First-principles data

Within LC-ωPBE-D3(BJ)/SMD//B3LYP-D4, Si–Si bond scission by HF2⁻ in water for the silicon model cluster SiH2(OH)–Si(OH)3 (associative attack at 1 molar etchant, with 3 more water molecules included explicitly) (remark: this method missed its lab check) is found to have a Gibbs free energy of the reactant complex relative to the separated reactants at 25 °C of 6.8 kJ/mol, an activation free energy ΔG‡ from the isolated reactants to TS1 at 25 °C (H transfer with formation of the Si-F bond) of 60.0 kJ/mol, a relative Gibbs energy of intermediate 1 (adduct, 25 °C, separated reactants = 0) of 9.5 kJ/mol, a relative free energy of TS2 at 25 °C (Si-F bond formation, separated reactants taken as zero) of 84.7 kJ/mol, a free energy of intermediate 2 (an adduct) with respect to the isolated reactants at 25 °C of 56.9 kJ/mol and a Gibbs energy of the third transition state relative to the separated reactants (Si-Si breaks, 25 °C) of 109.4 kJ/mol.

Within ωB97M-V/C-PCM//B3LYP-D4, the cleavage of the Sc–N bond by aqueous OH⁻ in the Sc(OH)2(H2O)-NHSc(OH)2(H2O) cluster model of ScN (3 extra explicit H2O, [etchant] = 1 M, hydrolysis pathway) (remark: this method missed its lab check; includes the metal's uptake of water; the metal may hold too few waters; forms with a further bridge, which can be much lower, were left out) is found to have a Gibbs free energy of the reactant complex relative to the separated reactants at 25 °C of -106.7 kJ/mol, a Gibbs energy of the transition state relative to the separated reactants (Sc-N breaks and H transfer, 25 °C) of -60.6 kJ/mol and a Gibbs free energy change from the separated reactants to the product complex at 25 °C of -134.4 kJ/mol.

aq. HO2⁻ oxidation of SiF3-SnH3 (Si-Sn bond, cluster model for SiGeSn) (3 additional explicit water molecules, 1 M etchant, stepwise oxidation) was studied in LC-ωPBE-D3(BJ)/SMD//B3LYP-D4 (remark: this method missed its lab check), where its Gibbs free energy of the reactant complex relative to the separated reactants at 25 °C equals 19.5 kJ/mol, its activation free energy ΔG‡ from the isolated reactants to TS1 at 25 °C (H transfer with formation of the Si-O bond) equals 22.2 kJ/mol, its relative Gibbs energy of intermediate 1 (adduct, 25 °C, separated reactants = 0) equals -56.1 kJ/mol, its free energy of the second transition state (Si–Sn bond breaking) relative to the isolated reactants at 25 °C equals -15.8 kJ/mol, its relative free energy of the bond-cleaved second intermediate bearing a new group on its center (25 °C, sum of isolated reactants set to zero) equals -34.8 kJ/mol and its Gibbs energy at 25 °C of the third reaction intermediate (bond broken, new group bonded to the center) minus that of the separated reactants equals -26.2 kJ/mol.

Si-Ge bond oxidation in an aqueous medium with H2O2 as the oxidizing agent (SiGe represented by a Si(GeH3)(OH)2-GeH3 cluster) (3 additional explicit water molecules, 1 M etchant, stepwise oxidation) was studied in ωB97M-V/SMD//B3LYP-D4 (remark: this method missed its lab check), where its Gibbs free energy of the reactant complex relative to the separated reactants at 25 °C equals 21.1 kJ/mol, its activation free energy ΔG‡ from the isolated reactants to TS1 at 25 °C (H transfer with formation of the Si-O bond) equals 69.5 kJ/mol, its Gibbs free energy of the intermediate (adduct) relative to the separated reactants at 25 °C equals 68.4 kJ/mol, its Gibbs energy of the second transition state relative to the separated reactants (Ge-O forms, Si-Ge breaks, O-O breaks and 2 H transfers, 25 °C) equals 99.2 kJ/mol and its Gibbs free energy change from the separated reactants to the product complex at 25 °C equals -455.1 kJ/mol.

Within PBE0-D3(BJ)/SMD//B3LYP-D4, silicon oxidation by aqueous H2O2 in the cluster approximation (Si-Si bond of Si(SiH3)(OH)F-SiH3) (3 additional explicit water molecules, 1 M etchant, stepwise oxidation) (remark: this method missed its lab check) is found to have a Gibbs free energy of the reactant complex relative to the separated reactants at 25 °C of 16.4 kJ/mol, a Gibbs free energy of the intermediate (adduct) relative to the separated reactants at 25 °C of 51.8 kJ/mol, a G(TS2) − G(separated reactants) for Si–O bond making, Si–Si and O–O bond breaking and H transfer at 25 °C of 75.3 kJ/mol and a Gibbs free energy change from the separated reactants to the product complex at 25 °C of -509.8 kJ/mol.

the cleavage of the Ge–Si bond by aqueous HF2⁻ in the GeH(GeH3)(SiH3)-SiH3 cluster model of SiGe (extra explicit H2O: 3, etchant: 1 mol/L, pathway: direct, no adduct) was studied in LC-ωPBE-D3(BJ)/SMD//B3LYP-D4 (remark: this method missed its lab check), where its Gibbs free energy of the reactant complex relative to the separated reactants at 25 °C equals 28.2 kJ/mol, its Gibbs energy of the transition state relative to the separated reactants (Si-F forms, Ge-F forms, Ge-Si breaks and H transfer, 25 °C) equals 183.3 kJ/mol and its Gibbs free energy change from the separated reactants to the product complex at 25 °C equals 42.0 kJ/mol.

wet-chemical Ge-H bond oxidation by aqueous H2O2 in a Ge(SiH3)(OH)2-H cluster representing SiGe (3 extra explicit waters, c(etchant) = 1 mol/L, oxidation in one step) was studied in PBE0-D3(BJ)/SMD//B3LYP-D4 (remark: this method missed its lab check), where its Gibbs free energy of the reactant complex relative to the separated reactants at 25 °C equals 14.0 kJ/mol, its Gibbs free energy of activation relative to the separated reactants at 25 °C (Ge–O and H–O forming, Ge–H and O–O breaking, 4 H transferred) equals 124.4 kJ/mol and its Gibbs free energy change from the separated reactants to the product complex at 25 °C equals -364.9 kJ/mol.

H2SO4-mediated Si–O bond hydrolysis in Si(OSiH3)(OH)2–OSiH3 (SiO2 cluster model) in water (3 extra explicit H2O, [preassociated etchant] = 1 M, associative mechanism) was studied in r2SCAN-D4/SMD//B3LYP-D4 (remark: this method missed its lab check), where its Gibbs free energy of the reactant complex relative to the separated reactants at 25 °C equals 13.2 kJ/mol, its free energy of the Si–O bond-forming transition state TS1 relative to the isolated reactants at 25 °C equals 68.5 kJ/mol, its relative Gibbs energy of intermediate 1 (adduct, 25 °C, separated reactants = 0) equals 62.1 kJ/mol, its Gibbs free energy change from the isolated reactants to the second transition state (involving 2 H transfers) at 25 °C equals 67.1 kJ/mol, its free energy of intermediate 2 (an adduct) with respect to the isolated reactants at 25 °C equals 69.2 kJ/mol and its relative Gibbs energy of TS3 (Si-O scission and H transfer, 25 °C, separated reactants = 0) equals 70.3 kJ/mol.

Si–Si bond cleavage by water in the Si cluster model SiH(OH)2-SiH3 in the aqueous phase (direct mechanism in pure water, no adduct, 3 extra explicit H2O) was studied in LC-ωPBE-D3(BJ)/SMD//B3LYP-D4 (remark: this method missed its lab check), where its Gibbs free energy of the reactant complex relative to the separated reactants at 25 °C equals 9.5 kJ/mol, its relative Gibbs free energy of transition state 1 at 25 °C (Si–O bond making, Si–Si bond breaking and H transfer, separated reactants = 0) equals 110.1 kJ/mol, its ΔG(separated reactants → intermediate) at 25 °C, with the bond cleaved and a new substituent on the central atom equals 86.3 kJ/mol and its Gibbs free energy change from the separated reactants to the product complex at 25 °C equals -91.9 kJ/mol.

Within DLPNO-CCSD(T)/CBS//B3LYP-D4 plus ωB97M-V/SMD solvation, neutral Si–N hydrolysis of Si(NHSiH3)2(OH)-NHSiH3 (Si3N4 cluster model) in water (direct mechanism in pure water, no adduct, 3 extra explicit H2O) (remark: this method missed its lab check) is found to have a Gibbs free energy of the reactant complex relative to the separated reactants at 25 °C of 20.3 kJ/mol, a G_rel of the TS (Si–O formation + Si–N scission + 3 H transfers, 25 °C, zero at isolated reactants) of 111.1 kJ/mol and a Gibbs free energy change from the separated reactants to the product complex at 25 °C of -12.5 kJ/mol.

Within DLPNO-CCSD(T)/CBS//B3LYP-D4 plus ωB97M-V/SMD solvation, the wet-etch step in which HF in water breaks the Si-O bond of the SiO2 cluster model Si(OSiH3)F2-OSiH3 (no further explicit waters, etchant at 1 mol/L, associative path) (remark: this method missed its lab check) is found to have a Gibbs free energy of the reactant complex relative to the separated reactants at 25 °C of 29.2 kJ/mol, an activation free energy ΔG‡ from the isolated reactants to TS1 at 25 °C (H transfer with formation of the Si-F bond) of 120.8 kJ/mol, a Gibbs free energy of the intermediate (adduct) relative to the separated reactants at 25 °C of 31.5 kJ/mol, a free energy of the second transition state (Si–O bond breaking) relative to the isolated reactants at 25 °C of 31.4 kJ/mol and a Gibbs free energy change from the separated reactants to the product complex at 25 °C of 13.3 kJ/mol.

Within LC-ωPBE-D3(BJ)/SMD//B3LYP-D4, the aqueous cleavage of the Si-O bond of Si(CH2SiH3)(OH)2-OSiH3 (a cluster model of a low-k film or a silane's monolayer) by F⁻ (3 further explicit waters, etchant at 1 mol/L, associative path) (remark: this method missed its lab check) is found to have a Gibbs free energy of the reactant complex relative to the separated reactants at 25 °C of 24.6 kJ/mol, a free energy of the Si–F bond-forming transition state TS1 relative to the isolated reactants at 25 °C of 55.7 kJ/mol, a Gibbs free energy of the intermediate (adduct) relative to the separated reactants at 25 °C of 49.9 kJ/mol, a free energy of the second transition state (Si–O bond breaking) relative to the isolated reactants at 25 °C of 75.9 kJ/mol and a Gibbs free energy change from the separated reactants to the product complex at 25 °C of 47.8 kJ/mol.